At the DD-r2SCAN level, a niobium-for-zirconium substitution complexed with a magnesium-for-zirconium substitution in monoclinic zirconia (P21/c, #14) (most stable configuration of each charge state) (remark: the pair may not be bound; not checked against measurements) shows a (2-/3-) thermodynamic transition level above the valence band edge of 5.24 eV, a pressure dependence of the (-2/-3) level above EV, d(ET − EV)/dP of 34 meV/GPa and a rate of change with pressure of EC − ET for the (-2/-3) level of -32 meV/GPa.
At the r2SCAN+rVV10 level, antimony telluride (R-3m, #166) (tetradymite structure, uniaxial tensile stress along [10-10]) shows an ε_trans (⊥ load, ⊥ [-12-10]) at ε_axial = +1% of -0.4 %, an ε_trans (⊥ load, ⊥ [-12-10]) at ε_axial = +2.5% of -1.1 % and an ε_trans (⊥ load, ⊥ [-12-10]) at ε_axial = +5% of -2.4 %.
At the HSE06 on r2SCAN geometries level, an O atom (bonded to 3 In and 1 Ga at 1.81 to 2.63 Å) in amorphous oxide of In and Ga in the atomic ratio 2:1 (pristine, quenched model 3) (remark: such values missed their lab check; a learned potential made the glass) shows a C_Q(¹⁷O) of 3.28 MHz.
According to HISS, an O vacancy near the o-HfO2(100)/a-SiO2 interface (site 0.7 Å deep in the orthorhombic HfO2 layer from interface 1, bound to 2 Hf atoms) (remark: one site in one model; the same calculation in HSE06 missed its lab check) has an E(+1/0) − Ev, orthorhombic HfO2 of 5.60 eV.
According to RPBE//r2SCAN+rVV10, the reaction Fe(CH3)2* + F* + CH4(g) → Fe(CH3)3* + HF(g) at a top Fe atom (originally bonded to 5 F) on fivefold site of FeF3(01-12) (cell area 1.33 nm²) (remark: not checked against measurements; a state may be metastable; its electronic state is in doubt) has an energy of reaction for ligand uptake of 0.43 eV.
According to ωB97X-D3(BJ), gaseous YH(tBu)2⁺ (doublet, rearranged, cation of: bis(tert-butyl)hydridoyttrium) has a ZPE of 6.643 eV.
At the r2SCAN-D4//ωB97X-D3(BJ) level, the gas-phase ligand exchange Hf(N(CH3)2)3Cp + Al(CH3)3 → Hf(N(CH3)2)2(CH3)Cp + Al(N(CH3)2)(CH3)2 (remark: not checked against measurements) shows an enthalpy change from reactants to products at 298 K of 0.1 kJ/mol.
According to LAK on r2SCAN geometries, a Ga atom (bonded to 4 O; 2.63 Å from the defect) at interstitial H (charge -1; as H on metal; nearest metals Ga at 1.7 Å, Zn at 1.9 Å, Ga at 2.5 Å, Ga at 2.6 Å and Ga at 3.2 Å) in amorphous indium gallium zinc oxide with an atomic ratio of In:Ga:Zn = 1:4:1 (remark: such values missed their lab check; a learned potential made the glass; usually not the lowest form at this charge) has a ⁷¹Ga quadrupole coupling constant (C_Q) of 13.2 MHz.
At the RPBE on r2SCAN geometries level, a silver-for-silicon substitution in iridium monosilicide (Pnma, #62) (remark: not checked against measurements) shows a solution energy of Ag relative to bulk Ag and bulk Si of 3.42 eV.
According to CCSD(T) with a fixed core hole on r2SCAN+rVV10 geometries, an N atom (bonded to 2 C) of gaseous methyl isocyanide (CNMe) (one molecule in free space) has a N 1s core-level shift with respect to N bound to 3 H atoms in gaseous NH3 of 1.18 eV.
At the rev-vdW-DF2 level, Hf(NEtMe)4 adsorbed on bare Al(111) (molecular adsorption, coverage 0.69 nm⁻²) shows a min. d(N–Al), adsorbate N to surface Al of 1.99 Å.
According to r2SCAN molecular dynamics, one impact of a neutral 50 eV Ar atom on Si(111), with one H on each top Si atom, after 5.2 exchanges per nm² of H for F (incident along the normal, on a line that passes 1.28 Å from F 1.6 Å above the top and 1.25 Å from Si 0.1 Å below the top, slab at 0 K, depths below the host's highest atom, negative above it) (remark: one trajectory, not a mean) has a ΔPE at 27.3 fs of 6.26 eV, a ΔPE at 32.3 fs of 10.43 eV, a ΔPE at 60.4 fs of 24.83 eV, a ΔPE at 130.7 fs of 34.03 eV, a ΔPE at 351.2 fs of 25.38 eV and a ΔPE at 553.8 fs of 19.19 eV.
According to PBEsol on HSE06 geometries, an interstitial copper atom complexed with a nitrogen-for-oxygen substitution in alpha-alumina (R-3c, #167) (+1 charge state, S = 1/2, symmetry close to C1) has a total net spin on aluminum atoms of 0.02 electrons, a total net spin on copper atoms of 0.50 electrons, a total net spin on nitrogen atoms of 0.21 electrons and a total net spin on oxygen atoms of 0.27 electrons.
According to r2SCAN+rVV10, the etch step *InF3 + HF(g) → *InF3-F + H (on 1 O) (HF splitting its H-F bond) on fluorinated bixbyite-phase In2O3(111), surface F density 10.1 nm⁻² (at a site with one In that starts bonded to O at 2.09, O at 2.17, O at 2.29, F at 2.11, F at 2.16 and F at 2.24 Å, 1.78 nm² cell) (remark: the surface has many forms, and lower ones may exist) has a In-F distance at the transition state (a bond that the reaction forms) of 2.22 Å and a fluorine–hydrogen separation in the transition state for the bond that breaks of 1.02 Å.
At the HSE06-D3(BJ)//r2SCAN+rVV10 level, the etch step (*O)3Si(CH3) + Cl(g) → (*O)3Si(CH2•) + HCl(g) (Cl• taking H) on (101) surface of α-cristobalite SiO2 with a single-silanol density of 4.9 nm⁻² (in-plane cell area of 1.63 nm²) shows a vacuum-aligned lowest unoccupied level of the product slab, free of gaseous products of -2.92 eV.
According to r2SCAN-D4//ωB97X-D3(BJ), the gas-phase reaction of Ta(N(CH3)2)5 with SiH2Cl2 to form Ta(N(CH3)2)4(SiHCl2) and HN(CH3)2 (remark: not checked against measurements) has a singlet TS enthalpy at 298 K with respect to the isolated reactants (step 1 of 2) of 56.0 kJ/mol.
According to r2SCAN, an O atom (bonded to 3 Ga; 2.68 Å from the defect) at interstitial H (charge +1; as a hydroxyl; nearest metals Ga at 2.4 Å, Zn at 2.5 Å, Zn at 2.5 Å, Ga at 2.6 Å and Ga at 2.8 Å) in amorphous oxide of Ga and Zn in the atomic ratio 5:1 (remark: such values missed their lab check; a learned potential made the glass) has a C_Q(¹⁷O) of 5.71 MHz and an electric-field-gradient (EFG) asymmetry η of 0.19.
At the r2SCAN level, H diffusion along the Σ7(321)[-111] STGB in fcc Ir (remark: this method missed its lab check) shows a substitutional hydrogen energy relative to the most stable hydrogen state there of 0.86 eV and an excess energy of H on an interstitial site over the most favorable H configuration there of 0.00 eV.
According to r2SCAN, the bound Cl–vacancy pair, with the vacancy on the N site, in hafnium nitride (Fm-3m, #225) (Cl with 6 Hf and 12 N neighbors) (remark: rough, from a coarse k-mesh) has a relaxation volume of 11.1 Å³.
At the RPBE//rev-vdW-DF2 level, the reaction Si2H6* → 2 SiH3* on Ni/Si-terminated NiSi(111) precovered with 1.9 dmap per nm² (1.54 nm² cell, dmap: 1-dimethylamino-2-propoxide) (remark: an adsorbed state may be short-lived; the layer has a lower arrangement that the search missed; the reactant is unbound in this method, so this means little) shows an activation energy from the adsorbed reactant of 0.62 eV.
According to rev-vdW-DF2, an ordered monolayer of the sulfonic acid C8H18O3S (R-SO3H → RSO3* + H*, R = octyl, H* on a surface anion) on clean β-Ga2O3(010) (2.91 × 10¹⁴ molecules/cm², 2 per cell) (remark: this kind of calculation missed its lab check) has a film thickness from the topmost atom of the uncoated substrate to the topmost atom of the monolayer, ignoring hydrogen of 8.0 Å.
At the rev-vdW-DF2//r2SCAN+rVV10 level, the reaction SnH2* → Sn* + H2(g) (elimination from an adsorbed fragment; the group's H leaves with one of its own H atoms) bridging neighbouring atoms of two dimers in one row (Ge and Ge) on otherwise hydrogen-terminated Ge(001) 2x1 surface (surface supercell of 2.56 nm²) (remark: not checked against measurements; includes a rearrangement after desorption) shows an energy of desorption of the gaseous product of -0.35 eV.
At the r2SCAN level, an O atom (bonded to 1 Ga and 3 Zn; 2.74 Å from the defect) at interstitial H (charge -1; as H on metal; nearest metals Zn at 1.6 Å, Zn at 1.7 Å, Zn at 2.0 Å, Zn at 2.7 Å and Zn at 3.4 Å) in amorphous oxide of Ga and Zn in the atomic ratio 1:2 (remark: not checked against measurements; a learned potential made the glass; usually not the lowest form at this charge; without the cell's charged background, about 0.2 eV higher per unit of positive charge; with the core hole its sign may differ) shows an initial-state O 1s core-level binding energy shift relative to the O average in the defect-free film of -0.35 eV and an initial-state contribution to the O 1s binding energy shift, referenced to the same atom with no defect present of -0.35 eV.
According to r2SCAN ΔSCF, an O atom (neighbours Ga at 1.88 Å (which has 4 O), In at 2.16 Å (5 O), In at 2.19 Å (3 O), In at 2.40 Å (6 O); 2.51 Å from the defect) at an O vacancy holding two H (charge 0; as two H on metals; the missing O was bonded to 2 In and 1 Ga; nearest metals In at 1.8 Å, Ga at 2.0 Å, In at 2.9 Å, Zn at 3.1 Å and In at 3.3 Å) in amorphous indium gallium zinc oxide with an atomic ratio of In:Ga:Zn = 3:1:1 (remark: not checked against measurements; a learned potential made the glass; includes a lasting rearrangement of the glass) has a XPS chemical shift ΔEb of the O 1s level relative to its mean in the defect-free film of 0.76 eV.
According to LAK on r2SCAN geometries, an In atom (bonded to 5 O; 3.74 Å from the defect) at an O vacancy (charge 0; the missing O was bonded to 4 In; nearest metals In at 1.5 Å, In at 1.9 Å, In at 2.4 Å, In at 2.6 Å and In at 3.7 Å) in amorphous In-Ga-Zn oxide (In:Ga:Zn = 10:1:1) (remark: such values missed their lab check, which had only other elements; a learned potential made the glass; includes a lasting rearrangement of the glass) has a ¹¹⁵In nuclear quadrupole coupling constant (C_Q) of 161 MHz.
According to r2SCAN, an interstitial silver atom in ordered AlSb0.125As0.875 (F-43m, #216) (atomically ordered alloy) has a nearest-neighbour Ag–Al distance, charge state +1 of 2.63 Å.
According to r2SCAN on r2SCAN+rVV10 geometries, a surface Si atom (bonded to 3 C, and to O of the adsorbate; 0.1 Å above the adsorbate-free surface's top heavy atom) beside reacted H2O (split into OH (on Si) and H (on C)) on bare 4H-SiC(11-20) (coverage 0.93 per nm²) (remark: other products may be lower) has a Bader charge on Si in the ground state of 2.91 e and a net Bader charge of the core-ionized silicon atom, core-hole charge included of 2.26 e.
At the HSE06 level, a Si atom (bonded to 1 H at 1.60 Å, 2 Si at 2.34 Å and 1 Ge at 2.38 Å; bonded to the added H; 7.3 Å into the Si0.75Ge0.25 from the interface) at interstitial H (charge +1; 8.2 Å into the Si0.75Ge0.25 from the interface) in a stack of pseudomorphic Si/Si0.75Ge0.25(001) (remark: one small model of the interface) shows a ground-state intrinsic atomic orbital charge q_IAO of Si of 0.24 e.
At the r2SCAN+rVV10 level, w-ZnS:Mg with Mg at 16.7% of cation sites (fully relaxed, single Zn40Mg8S48 SQS) (remark: not checked against measurements) shows an open-circuit LA velocity along c, vL^D of 6.12 km s⁻¹.
According to r2SCAN, interstitial H at the Ga-core 90° Lomer dislocation in gallium phosphide (F-43m, #216) (Burgers vector 1/2⟨110⟩, line along ⟨110⟩, glide plane (001), core structure: 5/7 ring, one defect per 15.4 Å of line) (remark: not checked against measurements; the crystal between the cell's cores is strongly sheared) has an ε(+1/-1) − E_VBM in the bulk of 1.03 eV.
According to HSE06 on r2SCAN geometries, a Ga atom (with a share of the trapped electrons; neighbours O at 1.83, 1.94 and 1.98 Å; nearest metal In at 2.70 Å; 3.02 Å from the defect) at an O vacancy holding one H (charge -1; as H on metal; the missing O was bonded to 2 In, 1 Ga and 1 Zn; nearest metals In at 2.0 Å, In at 2.2 Å, Zn at 2.5 Å, Ga at 3.0 Å and Zn at 3.1 Å) in amorphous indium gallium zinc oxide with an atomic ratio of In:Ga:Zn = 2:1:3 (remark: such values missed their lab check; a learned potential made the glass; metals trap two of the electrons, and in HSE06 such forms are almost never as stable as charge +1) has a ⁷¹Ga quadrupole coupling constant (C_Q) of 26.4 MHz and an electric-field-gradient (EFG) asymmetry η of 0.83.
At the r2SCAN+rVV10 level, the reaction S-S + H2O → S-OH + H-S of one molecule with one S-S bond in amorphous GeS2 network (at one 2.06 Å bond picked for a low transition state, with the attacked S bonded to 1 S and 1 Ge, and the leaving S to 1 S and 1 Ge at an angle of 100° to the bond, in the product) (remark: a learned potential made the glass) shows a distance d between the S at the site of attack and the leaving S of 3.49 Å, an internuclear distance r between the attacked sulfur and the oxygen of the attacking molecule of 1.64 Å, a distance between the O of the molecule and the transferred H of 4.00 Å and a d(S_leaving–H_transferred) of 1.35 Å.